Computed values

With RPBE//r²SCAN+rVV10, we obtain for the reaction Hf* + 2 In(CH3)3(g) → [2 In in Hf's place, with 2 CH3 adsorbed]* + Hf(CH3)4(g) at a top Hf atom (originally bonded to 6 O) on m-HfO₂(-111), clean surface (1.31 nm² slab cell) (remark: not checked against measurements) a conversion energy ΔE_conv of 3.75 eV. With rev-vdW-DF2, we obtain for the reaction CH3N(CH2)CH3* → CH3N(CH2)CH2* + H* on Al-terminated RuAl(100) (remark: not checked against measurements) a ΔE_rxn (species adsorbed separately) of 0.14 eV. With transition-state theory on PBE0-D3(BJ) on r²SCAN+rVV10 geometries, we obtain for one CO2 molecule in low-density a-SiO₂ (remark: not checked against measurements; the glass is a bond-switching model; may hold only below about 10^4 Pa; uncertain by an order of magnitude or more; a real film may be far more permeable; in some cells what the saddle joins is unconfirmed, or a lower path may be missing, or the top is approximate, as no saddle converged, or one of the path's saddles is unconfirmed, so the barrier may be too low) a log10 P (P in mol m⁻¹ s⁻¹ Pa⁻¹, dilute gas, 25 °C, median of 5 cells) of -12.2. With r2SCAN, we obtain for Pt_Cu in khatyrkite (copper dialuminide) (remark: not checked against measurements) a relaxation volume of 5.7 Å³, a rate of change of formation energy with (001) in-plane biaxial tensile strain of -36 meV/% and a dE_f/dε (uniaxial stress ∥ [100], tensile ε > 0) of -11 meV/%. Calculations on the homogeneous gas-phase Ta((CH₃)₃CN)(N(CH₃)₂)3 + CH₃OH reaction producing Ta((CH₃)₃CNH)(N(CH₃)₂)3(CH₃O) with ωB97X-D3(BJ) yield a change in entropy from reactants to products at 298 K and 1 bar of -168.2 J/(mol K) and a zero-point energy correction to the reaction enthalpy of 7.0 kJ/mol. Calculations on the reaction 39 NiSi(s) + Ni(iPr-amd)2(g) → 20 Ni2Si(s) + Si3N4(s) + 16 SiC(s) + 17 H2(g) (iPr-amd: N,N'-diisopropylacetamidinate) with RPBE//rev-vdW-DF2 (remark: this method missed its lab check, putting depositions too far uphill) yield an electronic contribution to the reaction energy of -1.20 eV, a ΔG at 200 °C with each gas at 1 bar of -13.12 eV, a ΔG at 300 °C with each gas at 1 bar of -14.86 eV and a ΔG at 400 °C with each gas at 1 bar of -16.57 eV. In the lab, MgO (Fm-3m) shows a defect level above the valence band of 0.69 eV (single crystal, for Li, acceptor, Li on Mg site, [Li]0 to [Li]- + hole, thermal activation energy of relaxation, thermally stimulated depolarization) and a defect level above the valence band of 0.6 eV (for Li, acceptor on Mg site, hole release energy). Calculations on Li_Mg in periclase (magnesia) with r²SCAN with HSE06 band edges + a polaron self-interaction correction (remark: the host's gap may be too narrow; this method missed its lab check) yield a (0/-1) defect level above the top of the valence band of 1.21 eV and a (0/-1) defect level below the bottom of the conduction band of 5.32 eV. Calculations on an O atom (bonded to 3 In and 1 Zn at 2.06 to 2.24 Å) in amorphous mixed oxide of indium, gallium and zinc in the atomic proportions 5:1:6 (undefected host, quenched structure no. 4) with r²SCAN with semicore states (remark: such values missed their lab check; a learned potential made the glass) yield a ¹⁷O quadrupole coupling constant (C_Q) of 2.30 MHz.